Computed values

4H-SiC (P63mc), started as P63mc
functional: WC
structural energy difference relative to the P3m1 form: -0.31 meV atom⁻¹